{"formula": "geikielite (MgTiO3)", "sg": "R-3", "xc": "HSE06 hybrid DFT", "lattice constant a [Å]": 5.043, "lattice constant c [Å]": 13.871, "measured": "a = 5.054, c = 13.898 Å (geikielite, ilmenite type, 299 K, X-ray diffraction)"}